First-principles data

Rb27Li5Si32 (space group P1) was studied in derived from HSE06, and from the study of doping limits (r2SCAN, against HSE06's band edges), where its width of the Fermi-level window between the doping limits equals 0.55 eV. LiAg3Mg4Zn4Al4O16 (space group No. 1) was studied in derived from HSE06, and from the study of doping limits (r2SCAN, against HSE06's band edges), where its width of the Fermi-level window between the doping limits equals 0.59 eV. indium(II) sulfide (InS) (space group No. 139) was studied in derived from HSE06, and from the study of doping limits (r2SCAN, against HSE06's band edges), where its width of the Fermi-level window between the doping limits equals 0.91 eV. Within derived from HSE06, and from the study of doping limits (r2SCAN, against HSE06's band edges), Li6CdGe3Te2Se4S4 (space group No. 5) is found to have a width of the Fermi-level window between the doping limits of 0.67 eV. Within derived from HSE06, and from the study of doping limits (r2SCAN, against HSE06's band edges), LiAgZn4Al2O8 (space group Pm) is found to have a width of the Fermi-level window between the doping limits of 0.29 eV. Within derived from HSE06, and from the study of doping limits (r2SCAN, against HSE06's band edges), KGaP2 (space group No. 19) is found to have a width of the Fermi-level window between the doping limits of 1.90 eV. Within derived from HSE06, and from the study of doping limits (r2SCAN, against HSE06's band edges), LiAgCuMg4In2AlS10 (space group P1) is found to have a width of the Fermi-level window between the doping limits of 0.62 eV. Within derived from HSE06, and from the study of doping limits (r2SCAN+rVV10, against HSE06's band edges), Al7Sb2Te8 (space group No. 1) is found to have a width of the Fermi-level window between the doping limits of 0.61 eV. Within derived from HSE06, and from the study of doping limits (r2SCAN, against HSE06's band edges), yttrium oxyselenide (Y2O2Se) (space group No. 164) is found to have a width of the Fermi-level window between the doping limits of 4.34 eV.